Compound & Space group & Theory & Result \\
\hline
NbOI₂ & C2 & HSE06 with spin–orbit coupling & undoped conductivity over relaxation time (best conducting, 900 K) 0.00097 ×10¹⁸ per Ω m s; undoped conductivity over relaxation time (second, 900 K) 0.00069 ×10¹⁸ per Ω m s; undoped conductivity over relaxation time (third, 900 K) 8.5e-05 ×10¹⁸ per Ω m s \\
EuMgH₄ & Cmc2₁ & DFT (r2SCAN) & vibrational free energy (50 K) 124 meV/atom; vibrational free energy (100 K) 122 meV/atom; vibrational free energy (200 K) 114 meV/atom; vibrational free energy (298 K) 102 meV/atom; vibrational free energy (600 K) 39 meV/atom; vibrational free energy (1000 K) -91 meV/atom \\